{"compound": "amorphous phase of TiO2", "system": "reaction Ti-O + HF → Ti-F + H-O of one molecule with one Ti-O bond, one bond selected for low E_product, r = 1.79 Å, θ(Ti–O–Ti) = 138°, nearest neighbors of attacked Ti: 5 O, of leaving O: 2 Ti", "method": "r²SCAN+rVV10", "remark": "not checked against measurements; a learned potential made the glass; other bonds change too; the search is unsure in glasses with a metal", "energy of the unreacted molecule adjacent to the bond vs. the isolated molecule and guest-free glass [eV]": -0.37}
{"compound": "cubic OsAl", "space_group": "Pm-3m", "system": "Os_i, non-split, open-site interstitial, lowest E_f of those found", "method": "PBEsol + dilute-defect thermodynamics", "remark": "not checked against measurements; uses lower magnetic states in which it wasn't relaxed", "Arrhenius formation energy at 300 °C at exact stoichiometry [eV]": 6.29, "apparent activation energy of defect formation at 300 °C for a 0.2 at.% Al excess [eV]": 6.84, "apparent activation energy of defect formation at 300 °C for a 0.2 at.% Os excess [eV]": 5.73}
{"compound": "elementary step WCl6* + * → WCl5* + Cl* on tetragonal WSi2(112) with Si termination", "method": "rev-vdW-DF2", "remark": "this method puts whole depositions too far uphill", "ΔrE for separately adsorbed species [eV]": -1.60}
{"compound": "Y-doped rutile TiO2 with 1 Y replacing Ti and 1 interstitial H per 8 formula units", "system": "lowest-energy ordering found, stress-free lattice, symmetry P1, ideal rutile axes chosen so that a ≤ b, single domain, mechanically clamped response at 0 K", "method": "DFT (LDA)", "remark": "the same calculation in r2SCAN+rVV10 missed its lab check; undoped rutile TiO2 comes out much too soft", "ΔD/(ε0 ΔE) along c between E = ±1 MV/cm": 75.5, "ΔPc at 1 MV/cm (E ∥ c, stiffer sense) [μC cm⁻²]": 6.47, "U_stored (1 MV/cm, E ∥ c, stiffer polarity) [J/cm³]": 3.20, "field-induced polarization at 1 MV/cm along c (softer field polarity) [μC cm⁻²]": 6.73, "energy stored per unit volume at 1 MV/cm with the field along c in the more easily polarised sense [J/cm³]": 3.37}